First-principles data

PBEsol+SOC gives Ba2LaTaO6 [R-3] a calculated largest E_g near the Fermi energy of 3.603 eV and a calculated energy of the lowest unoccupied state relative to the highest occupied state of 3.603 eV.
SCAN+rVV10 predicts that cobalt substituting for iron in ferric arsenate [#5] (1 in 4) (remark: doubtful) has a calculated largest E_g near the Fermi energy of 1.154 eV.